vdW-DF-cx gives TlVBr6 [No. 12] (remark: doubtful: it includes the strain energy of another functional's geometry) an E_form of -0.91 eV per atom.

RPA@r²SCAN predicts that spinel ZnGa2O4 [Fd-3m] has an E_form of -2.08 eV per atom.

PBEsol+SOC gives AgMgSn [No. 107] (remark: doubtful: it includes the strain energy of another functional's geometry) an E_form of -0.11 eV per atom.

DFT (r2SCAN) gives MoNbCN [No. 11] an E_form of -0.54 eV per atom.

RPA@r²SCAN gives Ni3ZnSi2 [No. 191] an E_form of -0.34 eV per atom.

DFT (PBEsol) predicts that KSbF6 [No. 225] has an E_form of -2.59 eV per atom.

DFT-LDA gives Cu3In2GaO6 [C2/m] (remark: doubtful: it includes the strain energy of another functional's geometry) an E_form of -1.36 eV per atom.

DFT (r2SCAN) predicts that LuNbAl4 [No. 216] has an E_form of -0.46 eV per atom.